| compound | symmetry | system | functional | remark | result |
|---|---|---|---|---|---|
| Hf3Nb5N8 | Pmm2 | neutral Nb vacancy (site 3 of 4), simulation box of 32 atoms | GGA-PBEsol | - | mean density of states in a window of roughly ±0.4 eV centred on EF 0.295 states/eV per atom |
| TeSe5 | C2 | - | GGA-PBEsol | doubtful: the gap is so narrow that the bands may be inverted | hole effective mass (harmonic mean over directions) 0.170 m_0 |
| CuPt-ordered Ga2AsSb(11-20) slab | - | 8.3 Å thick | LDA | - | electron affinity 4.22 eV |
| SnBiSbSe4 | R3m | neutral Se-on-Sb antisite, simulation box of 28 atoms | GGA-PBEsol | - | calculated energy gap between occupied and unoccupied states 0.000 eV |
| t-ZrO2(100) slab | - | 9.1 Å thick | GGA-PBEsol | - | ionization potential 5.13 eV |
| 1T-TaS2 | P-3m1 | - | SCAN | - | mean density of states in a window of roughly ±0.2 eV centred on EF 0.456 states/eV per atom; avg. Fermi velocity vF 5.717 10⁵ m/s |
| Sc2CO | R-3m | - | r²SCAN | - | mean density of states in a window of roughly ±0.4 eV centred on EF 0.073 states/eV per atom |
| W2SSe3 | Pmc21 | sheet, 1 layer | PBE+D3(BJ) | - | calculated Eg^dir 1.667 eV |